First-principles data

melt-quenched amorphous Si74C15N11 (2.215 g/cm3) was studied in r²SCAN (remark: a learned potential made the glass), where its static dielectric constant equals 15.703.
Within r²SCAN, amorphous Hf63La37 oxide (remark: a learned potential made the glass) is found to have a static dielectric constant of 21.741.
Within r²SCAN, melt-quenched amorphous 37SnO2-34ZnO-29SiO2 (mol%) (remark: a learned potential made the glass) is found to have a static dielectric constant of 10.108.
melt-quenched amorphous 35.1In2O3-64.9ZnO (mol%) was studied in r²SCAN (remark: a learned potential made the glass), where its static dielectric constant equals 14.797.